DFT results

MACE-MPA-0+D3(BJ) (machine-learned potential) predicts that substitutional Sn on the Zr site in a sheet of PtZrSSe3 (1 of 6 replaced) has a ΔE_sub of 2.58 eV.
DFT (PBEsol) predicts that substitutional Sb on the Sn site in Sc3BSn (R-3m) (1 of 7 replaced) has a ΔE_sub of -0.45 eV.
DFT (PBEsol) gives substitutional Ti on the In site in ordered In0.25Al0.75P (R3m) (1 of 4 replaced) a ΔE_sub of -0.21 eV.
PET-OMat-S (machine-learned potential) predicts that substitutional Sn on the Si site in PtMgSi (Pnma) (1 of 16 replaced) has a ΔE_sub of 0.66 eV.
PET-OMat-S (machine-learned potential) predicts that substitutional Mn on the Ge site in Ti5Ge3 (P6_3/mcm) (1 of 12 replaced) has a ΔE_sub of 1.93 eV.
OFR2 gives substitutional Ca on the Y site in Ga2PdY3Mg3 (P31m) (1 of 9 replaced) (remark: doubtful: it includes the strain energy of another functional's geometry) a ΔE_sub of 0.72 eV.
r2SCAN meta-GGA gives substitutional As on the Ge site (9-fold site) in Ca5Ge3 (I4/mcm) (1 of 12 replaced) a ΔE_sub of -1.33 eV.
r2SCAN meta-GGA predicts that substitutional Sb on the S site (site 2 of 3) in Cd3Mg2S3Te2 (Cm) (1 of 9 replaced) has a ΔE_sub of 2.42 eV.
SCAN+rVV10 gives substitutional Lu on the Sn site in stannite SnZnCu2S4 (1 of 4 replaced) a ΔE_sub of -3.28 eV.
HSE06 hybrid DFT gives substitutional In on the Hg site in HgGeF6 (R-3) (1 of 4 replaced) (remark: doubtful: it includes the strain energy of another functional's geometry) a ΔE_sub of -1.96 eV.
DFT-LDA predicts that substitutional Bi on the Sc site in ScTe (P6_3/mmc) (1 of 16 replaced) (remark: doubtful: it includes the strain energy of another functional's geometry) has a ΔE_sub of 3.95 eV.
DFT-LDA gives substitutional Pb on the Al site in AlB2As3 (I-4m2) (1 of 9 replaced) (remark: doubtful: it includes the strain energy of another functional's geometry) a ΔE_sub of 2.83 eV.
MACE-MPA-0 (machine-learned potential) gives substitutional Ta on the Cr site in C11b AlCr2 (1 of 18 replaced) a ΔE_sub of 0.77 eV.
BLYP gives substitutional Cd on the Nb site in hexagonal NbB2 (1 of 8 replaced) (remark: doubtful: it includes the strain energy of another functional's geometry) a ΔE_sub of 4.64 eV.
DFT (PBEsol) predicts that substitutional Sb on the Ta site in TaLaBa2O6 (R-3) (1 of 4 replaced) (remark: doubtful: two programs disagree under PBEsol) has a ΔE_sub of 4.80 eV.
r2SCAN+D3(BJ) predicts that substitutional C on the N site in AlBNP (Pmc2_1) (1 of 8 replaced) has a ΔE_sub of 2.70 eV.
r2SCAN+D3(BJ) gives substitutional Br on the S site (site 1 of 7) in Mo2Nb2S7Se (P3m1) (1 of 21 replaced) a ΔE_sub of -0.33 eV.
DFT (PBEsol) gives Sn substituting for Mg (next to 3 Mg, 3 Pd and 1 Zn) in Mg6Pd2Zn (P-3m1) (1 in 24) a ΔE_sub of -0.27 eV.
DFT (PBEsol) gives substitutional Sb on the As site in ordered AlP0.75As0.25 (P3m1) (1 of 4 replaced) a ΔE_sub of 1.14 eV.
HSE06 hybrid DFT predicts that substitutional Al on the Si site in HfGeSiN4 (I2_12_12_1) (1 of 4 replaced) (remark: doubtful: it includes the strain energy of another functional's geometry) has a ΔE_sub of 2.20 eV.
DFT (PBEsol) gives Pt substituting for Cu in Cu2B2S3Se (C2) (1 in 8) a ΔE_sub of 1.44 eV.
rev-vdW-DF2 gives Nb substituting for Ta in TaSn3S7Se (P3m1) (1 in 4) (remark: doubtful: it includes the strain energy of another functional's geometry) a ΔE_sub of -0.09 eV.
DFT (PBEsol) gives substitutional P on the N site in Ta2CN (P-3m1) (1 of 8 replaced) a ΔE_sub of 2.06 eV.
DFT (PBEsol) gives N substituting for O in Na2LaO6I (R-3) (1 in 18) a ΔE_sub of 4.97 eV.